[GGA-PBEsol] AlPtRuNb [I-4m2]: D(E) averaged from about 0.2 eV below to about 0.2 eV above EF = 0.389 states/eV per atom, mean Fermi velocity ⟨vF⟩ = 3.179 10⁵ m/s, VRH shear modulus G = 69.33 GPa, polycrystalline Young's modulus (Hill) = 189.6 GPa, elastic constant C11 = 284.0 GPa, elastic constant C12 = 233.1 GPa
[r²SCAN] ordered Pd4Te0.5S0.5 [P-4], under biaxial strain of -2.4% in the (001) plane, other dimensions fixed: D(E) averaged from about 0.2 eV below to about 0.2 eV above EF = 0.428 states/eV per atom, strain-induced change in total energy = 19.80 meV per atom, ⟨σ∥⟩ (tension positive) = -8.852 GPa
[r²SCAN] β-molybdenum diboride, pressure: 10 GPa: D(E) averaged from about 0.2 eV below to about 0.2 eV above EF = 0.289 states/eV per atom
[r²SCAN+SOC] AgLaSi [I41md], ε_biax = +2.4% in the (001) plane: D(E) averaged from about 0.2 eV below to about 0.2 eV above EF = 0.667 states/eV per atom, strain-induced change in total energy = 9.832 meV per atom, ⟨σ∥⟩ (tension positive) = 2.686 GPa
[MVS] CuLaSi [P63/mmc]: D(E) averaged from about 0.2 eV below to about 0.2 eV above EF = 0.355 states/eV per atom
[GGA-PBEsol] MgYAlPb2 [P3m1]: D(E) averaged from about 0.2 eV below to about 0.2 eV above EF = 0.210 states/eV per atom, VRH shear modulus G = 25.02 GPa, polycrystalline Young's modulus (Hill) = 64.73 GPa, elastic constant C11 = 86.44 GPa, elastic constant C12 = 37.43 GPa, elastic constant C13 = 34.66 GPa
[GGA-PBEsol] ZnGa2In [R-3m], lattice parameters set to InGa2Al values: D(E) averaged from about 0.2 eV below to about 0.2 eV above EF = 0.401 states/eV per atom, mean Fermi velocity ⟨vF⟩ = 12.92 10⁵ m/s, direction-averaged Drude plasma frequency = 10.79 eV, ħω_p,ab = 10.80 eV, intraband plasma frequency ωp (E ∥ c) = 10.79 eV, orientation-averaged ρλ product = 6.402 10⁻¹⁶ Ω m²
[r²SCAN] CuPt2Mo [P4/mmm]: D(E) averaged from about 0.2 eV below to about 0.2 eV above EF = 0.507 states/eV per atom, mean Fermi velocity ⟨vF⟩ = 5.626 10⁵ m/s, direction-averaged Drude plasma frequency = 6.127 eV, ħω_p,ab = 6.301 eV, intraband plasma frequency ωp (E ∥ c) = 5.766 eV, orientation-averaged ρλ product = 8.991 10⁻¹⁶ Ω m²
[OFR2] PdY [Cmcm], +2.4% axial strain in the [010] direction: D(E) averaged from about 0.2 eV below to about 0.2 eV above EF = 0.708 states/eV per atom, mean Fermi velocity ⟨vF⟩ = 4.640 10⁵ m/s, uniaxial stress σ (positive in tension) = 1.830 GPa
[r²SCAN] AlOs3 [Fm-3m]: D(E) averaged from about 0.2 eV below to about 0.2 eV above EF = 0.967 states/eV per atom, mean Fermi velocity ⟨vF⟩ = 2.706 10⁵ m/s
[r²SCAN] MgIr3 [Cmmm]: D(E) averaged from about 0.2 eV below to about 0.2 eV above EF = 0.726 states/eV per atom, mean Fermi velocity ⟨vF⟩ = 5.252 10⁵ m/s, direction-averaged Drude plasma frequency = 7.117 eV, orientation-averaged ρλ product = 6.743 10⁻¹⁶ Ω m²
[PBEsol+SOC] Ni3PdIn4 [Im-3m] (remark: doubtful): D(E) averaged from about 0.2 eV below to about 0.2 eV above EF = 0.415 states/eV per atom